- amorphous InGaZnO4 quenched at 270 K/ps, Ga atom (bonded to 4 O at 1.80 to 1.89 Å), no defects, quench #4: LAK on r2SCAN geometries (remark: such values missed their lab check; a learned potential made the glass; the sign means little, as η is near 1) NQCC C_Q for Ga-71 12.3 MHz